Computed values

rev-vdW-DF2 gives the band of the Ru-O stretch of O bonded to C and Ru (mixed with the skeletal bend at Ru bonded to four O; one mode per cell) at the reacting site after the step O-Ru(C5H5)* + HCOOH → O-Ru(O2CH)* + CpH (earlier: RuCp2 binds at O-H and loses Cp as CpH) on (101)-oriented alpha-cristobalite SiO2 with 4.9 Q3 Si-OH surface sites per nm² (1.6 nm² cell) (remark: such values missed their lab check in r2SCAN+rVV10; the product may have lower forms; less sure, as it couples to atoms that were held) a harmonic normal-mode frequency of 397 1/cm.

rev-vdW-DF2 predicts that the band of the C-C stretch of CH3 bonded to C (mixed with the C-C stretch of CH2 bonded to C and Si; one mode per cell) at the reacting site after the step O-H* + Si(nPr)Cl3 → O-Si(nPr)Cl2* + HCl on hydroxylated (-111) surface of monoclinic HfO2 with 2.3 terminal OH/nm² and 2.3 bridging OH/nm² (1.3 nm² cell) (remark: not checked against measurements; the product may have lower forms) has an I_IR per cell (E ⊥ surface) of 0.0 km/mol.